## cuprite Cu2O, zinc at the copper position adjacent to zinc at the copper position, global-minimum configuration found for each charge state
HSEsol results
remark: not checked against measurements
(+/0) level relative to the valence band maximum: 0.79 eV
linear pressure coefficient of ε(+1/0) − E_VBM: -6 meV/GPa
shift per unit pressure of the (+1/0) trap depth measured from the conduction band edge, EC − ET: 29 meV/GPa

## Si-I, substitutional gold atom adjacent to a substitutional tin atom, global-minimum configuration found for each charge state
HSE06 hybrid DFT results
remark: the spin is unsure
(0/-) level relative to the valence band maximum: 0.77 eV
linear pressure coefficient of ε(0/-1) − E_VBM: -2 meV/GPa
shift per unit pressure of the (0/-1) trap depth measured from the conduction band edge, EC − ET: -15 meV/GPa

## B-Ta2O5 (C2/c), arsenic at the oxygen position, Wyckoff position 8f, coordinated by 2 Ta at 1.92 Å on average
r²SCAN with HSE06 band edges results
remark: an unsure finite-size correction; the host's gap is unsure; this method missed its lab check
(7+/5+) level relative to the valence band maximum: 1.88 eV
(7+/5+) level's depth below the conduction band minimum: 2.86 eV

## cubic BN, magnesium at the boron position adjacent to a vacant nitrogen site, global-minimum configuration found for each charge state
DD-r²SCAN results
remark: not checked against measurements
(0/-) level relative to the valence band maximum: 4.95 eV
linear pressure coefficient of ε(0/-1) − E_VBM: 2 meV/GPa
shift per unit pressure of the (0/-1) trap depth measured from the conduction band edge, EC − ET: 2 meV/GPa

## HfZrO4 (Pc), magnesium at the hafnium position adjacent to titanium at the hafnium position, chemically ordered alloy, most stable configuration at every charge state
DD-r²SCAN results
remark: its two charges lie on unlike sites or axes; not checked against measurements
(0/2-) level relative to the valence band maximum: 1.42 eV
linear pressure coefficient of ε(0/-2) − E_VBM: 5 meV/GPa
shift per unit pressure of the (0/-2) trap depth measured from the conduction band edge, EC − ET: 9 meV/GPa

## 1T-HfS2 (P-3m1), platinum at the hafnium position
HSE06 hybrid DFT results
remark: spin-orbit coupling matters here, and is left out; less sure for a partly filled d or f shell; a charge may not be stable
(0/-) level relative to the valence band maximum: 1.75 eV
(0/-) level's depth below the conduction band minimum: 0.11 eV

## trigonal Te, interstitial copper
HSE06 + a hydrogenic model with r²SCAN's band mass results
remark: an unsure finite-size correction; a lower state may be missing; spin-orbit coupling matters here, and is left out; less sure for a partly filled d or f shell; this method missed its lab check
(+/0) level relative to the valence band maximum: 0.61 eV

## alpha-quartz SiO2 (P3221), P on Si's site next to a vacancy of Si, net spin 2 μB at charge +1 and 1 μB at charge 0
HISS results
remark: this method missed its lab check
(+/0) level relative to the valence band maximum: 3.10 eV
(+/0) level's depth below the conduction band minimum: 5.87 eV

## β-Si3N4, boron at the silicon position adjacent to carbon at the nitrogen position, 3-fold Si-coordinated N site, mean distance 1.73 Å, total magnetic moment 0 μB for q = +2 and 1 μB for q = +1
HISS results
remark: this method missed its lab check
(2+/+) level relative to the valence band maximum: 0.56 eV
(2+/+) level's depth below the conduction band minimum: 6.07 eV

## cubic Sc2O3 (Ia-3), P on O's site
r²SCAN with HSE06 band edges results
remark: an unsure finite-size correction; the host's gap may be too narrow; this method missed its lab check
(7+/5+) level relative to the valence band maximum: 1.11 eV
(7+/5+) level's depth below the conduction band minimum: 4.58 eV

## orthorhombic Si2CN4 (Aea2), ruthenium at the silicon position
r²SCAN with HSE06 band edges results
remark: less sure for a partly filled d or f shell; an unsure finite-size correction; the carriers may be the host's own; a charge may not be stable; the host's gap may be too narrow
(2-/3-) level relative to the valence band maximum: 5.12 eV
(2-/3-) level's depth below the conduction band minimum: 0.66 eV

## wurtzite AlN (P6_3mc), carbon at the nitrogen position adjacent to zinc at the aluminum position, global-minimum configuration found for each charge state
HSE06 hybrid DFT results
remark: the pair may not be bound; not checked against measurements
(-/2-) level relative to the valence band maximum: 2.94 eV
linear pressure coefficient of ε(-1/-2) − E_VBM: 8 meV/GPa
shift per unit pressure of the (-1/-2) trap depth measured from the conduction band edge, EC − ET: 36 meV/GPa

## zincblende GaAs (F-43m), sulfur at the arsenic position adjacent to a vacant gallium site, global-minimum configuration found for each charge state
HSE06 hybrid DFT results
(-/2-) level relative to the valence band maximum: 0.50 eV
linear pressure coefficient of ε(-1/-2) − E_VBM: -10 meV/GPa
shift per unit pressure of the (-1/-2) trap depth measured from the conduction band edge, EC − ET: 127 meV/GPa

## alpha-Al2O3 (R-3c), fluorine at the oxygen position adjacent to a vacant oxygen site, total spin moment of 1 μB in the 0 charge state and 0 μB in the -1 charge state
DD-r²SCAN results
(0/-) level relative to the valence band maximum: 8.34 eV
(0/-) level's depth below the conduction band minimum: 1.81 eV

## rutile SnO2, zinc at the tin position adjacent to a vacant oxygen site, global-minimum configuration found for each charge state
HSE06 hybrid DFT results
remark: not checked against measurements
(2+/+) level relative to the valence band maximum: 0.50 eV
linear pressure coefficient of ε(+2/+1) − E_VBM: -2 meV/GPa
shift per unit pressure of the (+2/+1) trap depth measured from the conduction band edge, EC − ET: 57 meV/GPa

## monoclinic HfO2 (P21/c), La on Hf's site next to Nb on Hf's site, in its lowest form at each charge
DD-r²SCAN results
remark: its two charges lie on unlike sites or axes; not checked against measurements
(0/-) level relative to the valence band maximum: 4.40 eV
linear pressure coefficient of ε(0/-1) − E_VBM: 16 meV/GPa
shift per unit pressure of the (0/-1) trap depth measured from the conduction band edge, EC − ET: -8 meV/GPa

## zincblende ZnTe, cobalt at the zinc position, total spin moment of 3 μB in the 0 charge state and 2 μB in the -1 charge state
DD-r²SCAN results
(0/-) level relative to the valence band maximum: 1.63 eV
(0/-) level's depth below the conduction band minimum: 0.86 eV

## cubic InAl3P4 (P-43m), lithium at the aluminum position, alloy with an ordered atomic arrangement
HSE06 hybrid DFT results
remark: a charge may not be stable; the host's gap may be too narrow
(4+/2+) level relative to the valence band maximum: 0.19 eV
(4+/2+) level's depth below the conduction band minimum: 2.22 eV

## Cl adatom on free-standing monolayer GeSe (puckered)
dielectric-dependent range-separated hybrid r²SCAN results
remark: one charge is never the lowest in HSE06 (negative U); such values missed their lab check
(+/0) level relative to the valence band maximum: 0.95 eV
(+/0) level's depth below the conduction band minimum: 1.70 eV
Fermi-level position of the +1/0 charge-state transition, with the vacuum level as zero: -4.56 eV
(0/-) level relative to the valence band maximum: 0.99 eV
(0/-) level's depth below the conduction band minimum: 1.66 eV
Fermi-level position of the 0/-1 charge-state transition, with the vacuum level as zero: -4.52 eV

## Ga on Sn's site beside a vacancy of S in free-standing monolayer 1T-SnS2
rev-vdW-DF2 results
remark: such values missed their lab check
(0/-) level relative to the valence band maximum: 1.44 eV
(0/-) level's depth below the conduction band minimum: 0.04 eV
Fermi-level position of the 0/-1 charge-state transition, with the vacuum level as zero: -5.50 eV

## 4H-SiC (P6_3mc), scandium at the silicon position adjacent to a vacant silicon site, h and k Si sites, moment 2 μB for q = -1 and 3 μB for q = -2, metastable structure for q = -1
HSE06 hybrid DFT results
remark: the same atoms are lower as another defect; may be a broken-symmetry spin state; the spin is unsure; the pair isn't bound at some charges
(-/2-) level relative to the valence band maximum: 1.67 eV
(-/2-) level's depth below the conduction band minimum: 1.47 eV

## monoclinic Ga2O3, nitrogen at the oxygen position adjacent to sulfur at the oxygen position, global-minimum configuration found for each charge state
r2SCAN meta-GGA results
remark: its two charges lie on unlike sites or axes; not checked against measurements
(3+/+) level relative to the valence band maximum: 0.35 eV
linear pressure coefficient of ε(+3/+1) − E_VBM: -5 meV/GPa
shift per unit pressure of the (+3/+1) trap depth measured from the conduction band edge, EC − ET: 50 meV/GPa

## monoclinic ScAl7N8 (Cm), lithium at the aluminum position, ordered-alloy cell, site 2a, N coordination number 4, mean interatomic distance to these N atoms 1.91 Å
HSE06 hybrid DFT results
remark: a lower state may be missing; the host's gap may be too narrow
(-/2-) level relative to the valence band maximum: 1.72 eV
(-/2-) level's depth below the conduction band minimum: 3.63 eV

## Cr substituting for W in free-standing monolayer 2H-WTe2
rev-vdW-DF2 results
remark: its spin or shape changed in this method; such values missed their lab check
(0/-) level relative to the valence band maximum: 1.07 eV
(0/-) level's depth below the conduction band minimum: 0.03 eV
Fermi-level position of the 0/-1 charge-state transition, with the vacuum level as zero: -3.83 eV
(-/2-) level relative to the valence band maximum: 1.81 eV
(-/2-) level's depth below the conduction band minimum: -0.71 eV
Fermi-level position of the -1/-2 charge-state transition, with the vacuum level as zero: -3.09 eV

## one Mn interstitial in organosilicate glass (SiCOH) with one CH3 per Si, energetically preferred site of each cell, arithmetic mean over cells
PBEsol on r²SCAN geometries results
remark: not checked against measurements; the glass is a bond-switching model
(2+/0) level relative to the valence band maximum: 2.39 eV

## zincblende CdTe, osmium at the cadmium position, total spin moment of 0 μB in the +2 charge state and 1 μB in the +1 charge state
HSE06 hybrid DFT results
(2+/+) level relative to the valence band maximum: 0.45 eV
(2+/+) level's depth below the conduction band minimum: 1.06 eV

## cubic Al8SbAs7 (F-43m), tellurium at the arsenic position, site 24g of an ordered alloy, 4 Al neighbours, ⟨d⟩ = 2.47 Å
DD-RSH-CAM + a hydrogenic model with r²SCAN's band mass results
remark: this method missed its lab check
(+/0) level relative to the valence band maximum: 1.75 eV
(+/0) level's depth below the conduction band minimum: 0.03 eV

## cubic Ga3AlP4 (P-43m), interstitial tungsten, alloy with an ordered atomic arrangement
G0W0@r²SCAN + r²SCAN relaxation energies results
remark: a lower state may be missing; spin-orbit coupling matters here, and is left out; less sure for a partly filled d or f shell; not converged with the cell's size; not checked against measurements
(+/0) level relative to the valence band maximum: 1.21 eV

## MgZn3Se4 (P-43m), interstitial C, an ordered alloy
HSE06 hybrid DFT results
remark: a lower state may be missing; the host's gap may be too narrow; this method missed its lab check
(2+/+) level relative to the valence band maximum: 0.49 eV
(2+/+) level's depth below the conduction band minimum: 2.15 eV
(+/0) level relative to the valence band maximum: 1.37 eV
(+/0) level's depth below the conduction band minimum: 1.27 eV
(0/-) level relative to the valence band maximum: 2.01 eV
(0/-) level's depth below the conduction band minimum: 0.63 eV

## free-standing 2H-WS2 monolayer with an adsorbed Ga atom
r²SCAN+rVV10 results
remark: a shallow level, mostly set by the cell's size; depends on the cell's size; such values missed their lab check
(+/0) level relative to the valence band maximum: 1.53 eV
(+/0) level's depth below the conduction band minimum: 0.44 eV
Fermi-level position of the +1/0 charge-state transition, with the vacuum level as zero: -4.42 eV

## zincblende ZnS (F-43m), germanium at the zinc position, total spin moment of 0 μB in the +2 charge state and 1 μB in the +1 charge state
HISS results
remark: this method missed its lab check
(2+/+) level relative to the valence band maximum: 2.07 eV
(2+/+) level's depth below the conduction band minimum: 1.85 eV

## paratellurite (TeO2), iridium at the tellurium position
HSE06 hybrid DFT results
remark: spin-orbit coupling matters here, and is left out; less sure for a partly filled d or f shell; an unsure finite-size correction; the carriers may be the host's own; a charge may not be stable; the host's gap may be too narrow
(3-/5-) level relative to the valence band maximum: 3.46 eV
(3-/5-) level's depth below the conduction band minimum: 0.74 eV